atomic silicon incorporated interstitially just below the Al-terminated (110) facet of Al3Ti (Si: 1.4 at./nm², strongest-binding site ≤ 2.15 Å deep) was studied in r2SCAN+rVV10 on rescaled rev-vdW-DF2 geometries (remark: the same calculation in rev-vdW-DF2 missed its lab check on pure metals; metastable, as a structure with a displaced host atom lies over 1 eV lower), where its absorption energy (Si taken from solid Si, negative if exothermic) equals 1.48 eV.
Within DFT-PBEsol, Pca2₁ HfO2 with 6.25% Ba on cation sites, compensated by vacancies on 3.12% of O sites ((001) film, +2% biaxial strain, Hf30Ba2O62 SQS cell, homogeneous polarization switching via Pbcm with O crossing the cation planes) (remark: the same calculation in r2SCAN+rVV10 missed its lab check; real films switch at far lower fields) is found to have an intrinsic coercive field from the path's steepest slope (forward) of 17.3 MV/cm and an intrinsic coercive field from the path's steepest slope (backward) of 17.3 MV/cm.
Within DFT (r2SCAN), grain-boundary Hf in fcc Cu (Σ17 symmetric tilt, (410) plane, [001] axis) (area per solute atom of 0.79 nm²) (remark: this method missed its lab check) is found to have a segregation energy from a substitutional site in bulk Cu (negative if bound) (most stable site) of -1.56 eV.
Within r2SCAN+rVV10, the etch step SF6(g) → 2 F (each on 1 In) + SF4 (near the surface, with no covalent bond to it) (SF6 breaking its S-F bond) on bare InP(110) (1.47 nm² cell) (remark: not checked against measurements; a spin crossing wasn't calculated) is found to have an activation barrier (from the adsorbed state) of 0.96 eV, a transition-state energy (relative to the separated reactants) of 0.65 eV and an overall barrier (largest rise from any state to a later one) of 0.96 eV.
t-phase Hf0.5Zr0.5O2 (P42/nmc) with 3.12% Sr (cation-site basis) and 1.56% compensating O vacancies (O-site basis) (epitaxially strained to the (111) plane of the polar phase at -1% biaxial strain, in its own lowest-energy orientation, single Zr16Hf15SrO63 SQS) was studied in DFT (LDA) (remark: the same calculation in r2SCAN+rVV10 missed its lab check; the tetragonal cell is distorted, and is tetragonal only on average), where its energy relative to the polar Pca21 film equals 18.6 meV per formula unit.
Si-terminated TaSi2(10-12) with one Ta atom 1.2 Å below the surface replaced by Nb was studied in r2SCAN+rVV10 on rescaled rev-vdW-DF2 geometries (remark: the same calculation in rev-vdW-DF2 missed its lab check on pure metals), where its substitution energy (Nb taken from solid Nb, Ta returned to solid Ta) equals -0.27 eV and its segregation energy (from the like site 4.2 Å deep, negative if this site is favored) equals -0.04 eV.
amorphous Ru50Ti50 with one added Zr atom (largest interstitial voids as initial sites, relaxed, arithmetic mean over sites) was studied in DFT (r2SCAN) (remark: a learned potential made the glass), where its Bader charge of Zr (at rest) equals 1.24 e, its Bader volume of Zr (at rest) equals 14.4 Å³, its magnetic moment of Zr (at rest) equals 0 μB and its distance from Zr to its nearest atom (at rest) equals 2.62 Å.
Within DFT (r2SCAN), a Ga atom (bonded to 5 O; 3.89 Å from the defect) at interstitial H (charge -1; as H on metal; nearest metals Ga at 1.5 Å, Ga at 2.5 Å, Ga at 2.8 Å, Ga at 3.2 Å and Ga at 3.4 Å) in non-crystalline Ga2O3 (remark: such values missed their lab check; a learned potential made the glass; usually not the lowest form at this charge) is found to have a quadrupole coupling C_Q of ⁷¹Ga of -22.2 MHz and a field-gradient asymmetry η of 0.35.
Within hybrid DFT (HSE06), the (Ga_Al–Vac_O) defect complex in sapphire (alumina) (charge +1, spin 1/2, about C1 symmetry, nucleus: O with 4 Al at 1.88 to 1.96 Å, 3.13 Å from the atom with the most spin) (remark: this charge is never the stable one) is found to have a net p spin on the atom (in its PAW sphere) of 0.019 electrons.
Within r2SCAN+rVV10, the reaction Si-H + H2S → Si-SH + H2 of one molecule with one Si-H bond in hydrogenated amorphous silicon carbide (SiC:H) with 42% H (modelled as Si40C44H60) (lowest found in a search over such bonds) (remark: barely checked against measurements; the glass is a bond-switching model; probably about 0.2 eV too low, to judge by coupled cluster on molecules) is found to have a transition-state energy (relative to the free gas and the empty glass) of 1.46 eV.
Within r2SCAN+rVV10, the reaction Y-O + NH3 → Y-NH2 + H-O of one molecule with one Y-O bond in glassy Y2O3 (site: one bond selected for low TS energy, length: 2.12 Å, attacked Y neighbours: 5 O, leaving O neighbours: 4 Y, angles to the bond at O: 96°, 98°, 160°) (remark: this method missed its lab check on reaction energies; a learned potential made the glass; other bonds change too; the search is unsure in glasses with a metal; the attacked bond doesn't fully break) is found to have a reaction energy (from the free gas and the empty glass, negative if favourable) of -0.53 eV.
Within DFT (r2SCAN), an In atom (bonded to 6 O; 2.52 Å from the defect) at interstitial H (charge -1; as a hydroxyl; nearest metals Zn at 2.5 Å, In at 2.5 Å, Zn at 2.5 Å, Zn at 2.6 Å and In at 2.7 Å) in amorphous In-Ga-Zn-O (In:Ga:Zn = 2:1:3) (remark: not checked against measurements; a learned potential made the glass; it may ionize in a larger cell; metals trap two of the electrons, and in HSE06 such forms are almost never as stable as charge +1; without the cell's charged background, about 0.2 eV higher per unit of positive charge; with the core hole its sign may differ) is found to have an initial-state In 1s binding-energy shift (relative to its element's mean in the defect-free film) of 0.30 eV and an initial-state In 1s binding-energy shift (relative to the same atom without the defect) of 0.22 eV.
Within LAK on r2SCAN geometries, a Zn atom (neighbours O at 1.92, 2.00, 2.05 and 2.07 Å; nearest metal Ga at 2.95 Å; 2.9 Å from the defect) at interstitial H (charge +1; as a hydroxyl; nearest metals Zn at 2.5 Å, Ga at 2.6 Å, In at 2.6 Å, Ga at 2.8 Å and Ga at 2.8 Å) in amorphous In-Ga-Zn oxide (In:Ga:Zn = 1:4:1) (remark: such values missed their lab check; a learned potential made the glass; includes a lasting rearrangement of the glass; the sign means little, as η is near 1) is found to have a quadrupole coupling C_Q of ⁶⁷Zn of -24.4 MHz and a field-gradient asymmetry η of 0.91.
The etch reaction ZnCl2(s) + 2 PEt3(g) → ZnCl2(PEt3)2(g) of ZnCl2 bulk (space group Pna21) was studied in RPBE//r2SCAN+rVV10 (remark: only r2SCAN+rVV10 has a lab check's verdict), where its overall reaction energy per atom removed equals -0.77 eV.
The etch step (*N)2(*NH)Si(CF3) + HF(g) + H2O(g) → (*N)2SiF(CF3) + *NH2 + H2O(g) (HF breaking the Si-N back bond (to *NH), with H2O as the proton's relay) on β-Si3N4(0001) slab capped with 6.0 NH2/nm² and 6.0 NH/nm² (periodic slab with a lateral area of 1.50 nm²) was studied in rev-vdW-DF2//r2SCAN+rVV10 (remark: r2SCAN+rVV10 missed its lab check on barriers; a lower path may exist; a proton is already shared or passed in the adsorbed state; the path runs on past a lower adduct), where its activation barrier (from the adsorbed state) equals 2.30 eV and its overall barrier (largest rise from any state to a later one, desorption included) equals 2.63 eV.
H2Se adsorbed at the bare (-111) face of monoclinic ZrO2 (coverage 0.75 per nm², reacted: split into SeH (on Zr) and H (on O), 1 Se-H bond opened) was studied in rev-vdW-DF2//r2SCAN+rVV10 (remark: not checked against measurements; other products may be lower), where its reactive adsorption energy from the gas (negative if exothermic) equals -1.40 eV.
He_i migration in Ni2Al3 (space group P-3m1, trigonal) (at the highest saddle for in-plane diffusion in (001), He coordinated by 2 Al and 2 Ni, host Al displaced off lattice sites) was studied in DFT (r2SCAN), where its Bader charge of He equals -0.16 e and its Bader volume of He equals 5.4 Å³.
hydrolytic cleavage of the aluminum–oxygen bond of the Al2O3 model compound Al(OH)F(H2O)-OAl(OH)2(H2O) by H2O in an aqueous medium (hydrolyzed in pure water, 3 more waters included explicitly) was studied in ωB97M-V/SMD//B3LYP-D4 (remark: this method missed its lab check; the metal has fewer neighbors than in many solids, so may react far more easily than its film; the metal may hold too few waters; ωB97M-V's barriers on metals are below measured ones; forms with a further bridge, which can be much lower, were left out), where its Gibbs energy barrier at 25 °C (largest rise from the reactants or any minimum reached first) equals 46.3 kJ/mol and its log10 of the Eyring rate per bond in s⁻¹ (25 °C, in pure water) equals 4.7.
The nearest metal to an H on metal at an O vacancy holding two H (charge +2) in In-Zn-O in the amorphous phase (In:Zn at. ratio 1:2) was studied in HSE06 on r2SCAN geometries (remark: such values missed their lab check; a learned potential made the glass), where its size of the quadrupole coupling C_Q of ⁶⁷Zn (mean over 6 sites where that is Zn) equals 20.0 MHz, its size of the quadrupole coupling C_Q of ⁶⁷Zn (lowest of 6 sites where that is Zn) equals 10.3 MHz, its size of the quadrupole coupling C_Q of ⁶⁷Zn (highest of 6 sites where that is Zn) equals 30.6 MHz and its scatter (1σ) of the size of the quadrupole coupling C_Q of ⁶⁷Zn (over 6 sites where that is Zn) equals 7.1 MHz.
Within DFT (r2SCAN), Pb_Zn in cubic zinc sulfide (total magnetization (μB): 0 for q = +2, 1 for q = +1) (remark: this method missed its lab check) is found to have a transition level above valence band (+2/+1) of 0.12 eV and a transition level below conduction band (+2/+1) of 2.59 eV.
the decomposition of surface-bound CCCH2CH2CH(O)CO to surface-bound CCCH2CH2CH(C)O and oxygen adatom on Ir(100) was studied in harmonic transition-state theory on RPBE//rev-vdW-DF2, where its log10 of the forward rate constant in s⁻¹ (200 °C) equals -2.5, its log10 of the forward rate constant in s⁻¹ (300 °C) equals 0.1, its log10 of the forward rate constant in s⁻¹ (400 °C) equals 1.9 and its log10 of the backward rate constant in s⁻¹ (300 °C, per site at unit coverages) equals 1.0.
Within PBE0-D3(BJ)//ωB97X-D3(BJ), the product complex of the gas-phase ligand exchange BBr3 + AlI3 → BBr2I + AlBrI2 (singlet) (remark: not checked against measurements) is found to have an enthalpy at 298 K relative to the separated reactants of -32.4 kJ/mol.
ZB Zn0.67Mg0.33O containing 8.33% calcium (cation basis) (fully relaxed, single Zn28Mg16Ca4O48 SQS) was studied in HSE06 on r2SCAN+rVV10 geometries (remark: not checked against measurements), where its energy relative to the wurtzite phase equals 35.5 meV per formula unit.
OH on As's site in free-standing monolayer arsenene (buckled honeycomb) was studied in r2SCAN+rVV10 (remark: such values missed their lab check), where its transition level above valence band (+1/0) equals -0.38 eV, its transition level below conduction band (+1/0) equals 2.30 eV, its transition level relative to the vacuum level (+1/0) equals -6.05 eV, its transition level above valence band (0/-1) equals 1.64 eV, its transition level below conduction band (0/-1) equals 0.28 eV and its transition level relative to the vacuum level (0/-1) equals -4.03 eV.
Within HSE06 on r2SCAN geometries, an O atom (bonded to 1 Ga and 3 Zn; 3.22 Å from the defect) at an O vacancy (charge +2; the missing O was bonded to 1 Ga and 3 Zn; nearest metals Zn at 2.0 Å, Zn at 2.0 Å, Ga at 2.2 Å, Zn at 2.8 Å and Ga at 3.0 Å) in amorphous In-Ga-Zn-O (In:Ga:Zn = 1:3:6) (remark: such values missed their lab check; a learned potential made the glass; includes a lasting rearrangement of the glass) is found to have a quadrupole coupling C_Q of ¹⁷O of 6.23 MHz.
Ar_i migration in cubic calcium fluoride (path: the lowest for long-range travel, charge 0) was studied in DFT-PBEsol (remark: not checked against measurements), where its migration barrier equals 0.98 eV, its migration volume (positive if pressure raises the barrier) equals 3.4 Å³, its slope of the migration barrier with tensile biaxial strain in the (001) plane (minimum over orientations) equals -35 meV/%, its slope of the migration barrier with tensile biaxial strain in the (001) plane (maximum over orientations) equals -22 meV/%, its slope of the migration barrier with tensile strain under uniaxial stress along [110] (minimum over orientations) equals -57 meV/% and its slope of the migration barrier with tensile strain under uniaxial stress along [110] (maximum over orientations) equals 46 meV/%.
Within DFT (LDA), AlN, layered hexagonal, buckling suppressed by constraint, cation-site dopants Li (2.08%) and Hf (4.17%) (fully relaxed, single Al45Hf2LiN48 SQS) (remark: not checked against measurements) is found to have an energy relative to the wurtzite phase of 138.6 meV per formula unit.
Within r2SCAN+rVV10, the band of the wag of SiH2 bonded to Ge and Si (one mode per cell) at the reacting site after the step Si2H6(g) → Si2H5* + H* (at two bonded surface atoms (bare Si and bare Ge)) on otherwise H-terminated Si(110) (lateral cell size 1.3 nm²) (remark: the product may have lower forms) is found to have a harmonic wavenumber of 723 cm-1 and a harmonic wavenumber with D in place of H of 548 cm-1.
Within DFT (r2SCAN), oxygen interstitial close to the amorphous HfO2/amorphous In2O3 interface (1.7 Å into the amorphous HfO2 from interface 2, bonded to 2 In + 1 O at charge +2, bonded to 2 Hf + 1 In at charge -2, Fermi level at the VBM of amorphous In2O3, against O2 molecules) (remark: one site in one model; includes a wider rearrangement of the stack; the defect moves or rebonds away from this site; not converged with the cell's size; not checked against measurements) is found to have a formation energy (charge -2) of 2.48 eV.
a vacancy on the Ga site near the interface of Si3N4 on both polar surfaces of Al0.25Ga0.75N (IF 1, metal-face (0001) Al0.25Ga0.75N against Si3N4, depth 3.2 Å in Al0.25Ga0.75N, NN: 4 N) was studied in HISS (remark: one site in one model; a metastable level in HSE06; the defect moves or rebonds away from this site; includes a wider rearrangement of the stack; the same calculation in HSE06 missed its lab check), where its transition level above valence band of Al0.25Ga0.75N (+3/+2) equals 1.60 eV.
Within binary-encounter-Bethe (BEB) theory on G0W0 levels//ωB97X-D3(BJ), gaseous AlCl2(PH3) (name: dichloro(phosphine)aluminium) (remark: not checked against measurements) is found to have an electron energy at the peak of the ionization cross section of 61 eV.
Within r2SCAN with semicore states, an O atom (bonded to 1 In and 2 Ga at 1.84 to 2.19 Å) in amorphous In-Ga-Zn-O (In:Ga:Zn = 3:2:1) (quenched structure 6, no defects) (remark: such values missed their lab check; a learned potential made the glass) is found to have a quadrupole coupling C_Q of ¹⁷O of 5.22 MHz.